Calculated properties

We ran r²SCAN on Co in place of Ti at the interface of C49-TiSi2(010) on Si(001) (0.84×10¹⁴ per cm²) (remark: another sort of site lies lower; an idealized interface; this method failed its lab check) and found that its shift of the electron barrier (doped less clean) is 0.04 eV.
When In in place of Ge or Si at the interface of NiSi0.5Ge0.5(010) on Si0.5Ge0.5(001) (1.62×10¹⁴ per cm²) is calculated with r²SCAN (remark: the Fermi level reaches a band edge; an idealized interface; this method failed its lab check), the shift of the electron barrier (doped less clean) is 0.03 eV.
We ran r²SCAN on substitutional P at the Al(001)/Si(001) interface, on the Si site (0.42×10¹⁴ per cm²) (remark: an idealized interface; this method failed its lab check) and found that its shift of the electron barrier (doped less clean) is -0.02 eV.
We ran r²SCAN on Sn-for-Ga substitution at the Pd/GaAs interface, Pd(001) on GaAs(001) (0.78×10¹⁴ per cm²) (remark: an idealized interface; this method failed its lab check on Si and Ge) and found that its shift of the electron barrier (doped less clean) is 0.00 eV.